DFT results

formula, symmetry, expt., theory, remark, result
NiAs-type aluminum phosphide, #194, -, HSE06, -, average DOS within approximately ±0.4 eV of the Fermi level 0.115 states/eV per atom
GeS2 (germanium disulfide), #14, "GeS2 (phase not stated): formation enthalpy -125.4 kJ/mol, or -0.4332 eV/atom (298 K)", r2SCAN, doubtful: it includes the strain energy of another functional's geometry, formation energy -0.40 eV atom⁻¹
BaPbF6 (barium hexafluoroplumbate), #148, -, PBEsol, -, K0 37 GPa
CaLa2Cu, #99, -, HSE06, doubtful: it includes the strain energy of another functional's geometry, formation energy -0.01 eV atom⁻¹